DFT results

Calculations on hexagonal NbS2 [P6_3/mmc] with PBE+D3(BJ) (remark: doubtful) yield a density of states within about 0.4 eV of the Fermi level of 0.679 states/eV per atom.
Calculations on the (010) surface of orthorhombic GaIn2Sb3 [Imm2] (13.5 Å thick layer) with DFT-r2SCAN yield an electron affinity of 4.11 eV.